DFT results

| Crystal | Symmetry | Functional | Result |
|---|---|---|---|
| ThB2 | P6/mmm | r2SCAN | density 10.30 g/cm³; energy above competing phases 58 meV/atom; cohesive energy 6.57 eV/atom; states at Fermi level 0.24 per eV per atom |
| Cs2TlMnCl6 | Fm-3m | r2SCAN+rVV10 | formation energy -1.82 eV per atom |
| CaSn2 | P6_3mc | r2SCAN+rVV10 | formation energy -0.55 eV per atom |
| Hf4S5 | Pmn2_1 | r2SCAN+rVV10 | volume 18.6 Å³ per atom |
| Zr3Mn3N | Fd-3m | r2SCAN | net magnetic moment 0.01 μB per atom |
| CuBiSb2 | P-3 | r2SCAN+rVV10 | density 7.91 g/cm³; energy above competing phases 77 meV/atom; cohesive energy 3.00 eV/atom; states at Fermi level 0.24 per eV per atom |
| Zn6Mn2As2Te5 | P4_2/nmc | HSE06 | calculated least direct gap 1.73 eV; calculated band gap with spin-orbit coupling 1.62 eV |
| GaRhF6 | P2_1/c | r2SCAN | density 5.13 g/cm³; energy above competing phases 2 meV/atom; cohesive energy 4.05 eV/atom |